DFT results

Ba5YS6 [C2/m]; r2SCAN+rVV10; interband contribution to ε2 at 3 eV: 0.09; interband contribution to ε2 at 5 eV: 3.7
TiCu4Al [Cmmm]; r2SCAN; interband contribution to ε2 at 3 eV: 20; interband contribution to ε2 at 5 eV: 9.1
Y2PtSn4 [Amm2, No. 38]; r2SCAN; interband contribution to ε2 at 0.5 eV: 46; interband contribution to ε2 at 0.75 eV: 28; interband contribution to ε2 at 1 eV: 24; interband contribution to ε2 at 1.25 eV: 23; interband contribution to ε2 at 1.5 eV: 24; interband contribution to ε2 at 2 eV: 25
Sr5Mg4In [P4/mmm, No. 123]; r2SCAN; interband contribution to ε2 at 3 eV: 4.9; interband contribution to ε2 at 5 eV: 1.7
La2IrAuGa [P21/m]; r2SCAN; interband contribution to ε2 at 0.5 eV: 75; interband contribution to ε2 at 0.75 eV: 58; interband contribution to ε2 at 1 eV: 35; interband contribution to ε2 at 1.25 eV: 24; interband contribution to ε2 at 1.5 eV: 20; interband contribution to ε2 at 2 eV: 18
Mg3In12Bi [P4/mmm]; r2SCAN; interband contribution to ε2 at 0.5 eV: 209; interband contribution to ε2 at 0.75 eV: 124; interband contribution to ε2 at 1 eV: 98; interband contribution to ε2 at 1.25 eV: 57; interband contribution to ε2 at 1.5 eV: 37; interband contribution to ε2 at 2 eV: 16
Zr2Rh5GaB2 [P4/mbm, No. 127]; r2SCAN; interband contribution to ε2 at 0.5 eV: 29; interband contribution to ε2 at 0.75 eV: 27; interband contribution to ε2 at 1 eV: 22; interband contribution to ε2 at 1.25 eV: 22; interband contribution to ε2 at 1.5 eV: 27; interband contribution to ε2 at 2 eV: 22
TbReB4 [Pbam, No. 55]; r2SCAN; interband contribution to ε2 at 0.5 eV: 57; interband contribution to ε2 at 0.75 eV: 21; interband contribution to ε2 at 1 eV: 11; interband contribution to ε2 at 1.25 eV: 16; interband contribution to ε2 at 1.5 eV: 17; interband contribution to ε2 at 2 eV: 15